Computed values

r²SCAN gives gold substituting for mercury in HgBa2 (I4/mmm) (1 in 9) a density of states within about 0.4 eV of the Fermi energy of 0.907 states/eV per atom.